First-principles data

At the vdW-DF3-opt2 level, the Hf6In2N(0001) surface (P-3m1, #164) (15.3 Å thick film) shows a mean density of states in a window of roughly ±0.2 eV centred on EF of 1.190 states/eV per atom.
At the SevenNet-l3i5 (machine-learned potential) level, Cs2Ga2P2O (C2/m, #12) shows a V/N of 26.7 A^3/atom.
According to HSE06+D3(BJ), Va(S)^0 (site 2 of 2) in Pt3TeS2Se3 (Cm, #8) (27-atom cell, μi = μi(pure element)) (remark: doubtful: it includes the strain energy of another functional's geometry) has a defect formation energy of 2.32 eV.
At the r2SCAN meta-GGA level, Ni(Rh) in a sheet of RhAlCl6 (1-in-4 replacement) shows a unit cell dimension a of 5.967 angstrom, a thickness t measured between outermost atomic centres of 2.678 angstrom, an avg. dopant–NN distance (6 neighbors) of 2.350 angstrom and a relative variation of the area per atom of -0.337 %.